Simulation summary

compound & case & theory & remark & defect formation energy with E_F halfway between the VBM and CBM [eV] & energetically most favorable charge state, Fermi level halfway between VBM and CBM [e] \\
\hline
wurtzite CdS & Er-for-Cd substitution, each chemical potential set to the energy per atom of the pure element & rev-vdW-DF2 with HSE06 band edges & the guest's 4f shell is frozen; not checked against measurements & -3.03 & 1 \\